First-principles data

HSE06 gives a (11-20)-oriented Ag4CuIn3 surface (P3m1) (6.1 Å thick layer) (remark: doubtful: it includes the strain energy of another functional's geometry) a surface formation energy of 0.6 J m-2.
HSE06 gives a (110)-oriented GaO4Ta surface (C2/m) (3.6 Å thick layer) a surface formation energy of 0.7 J m-2.
PBEsol predicts that a (10-10)-oriented Ag2La6Zn surface (P-3m1) (14.1 Å thick layer) has a surface formation energy of 0.9 J m-2.
HSE06 predicts that the (100) surface of HfMoN2 (Pnma) (5.4 Å film) (remark: doubtful: it includes the strain energy of another functional's geometry) has a surface formation energy of 2.9 J m-2.
r²SCAN+rVV10 gives a (110)-oriented Cr5V3 surface (P4/mmm) (8.1 Å thick layer) a surface formation energy of 3.6 J m-2.
PBEsol predicts that the (100) surface of Zr2VSi2 (P4/mbm) (6.6 Å film) has a surface formation energy of 2.6 J m-2.
r2SCAN predicts that a (001)-oriented Ag6AuZn2 surface (C2/m) (9.5 Å thick layer) has a surface formation energy of 1.0 J m-2.
r²SCAN+SOC gives a (100)-oriented CuPd2Zr surface (Pmmn) (4.6 Å thick layer) (remark: doubtful: it includes the strain energy of another functional's geometry) a surface formation energy of 1.6 J m-2.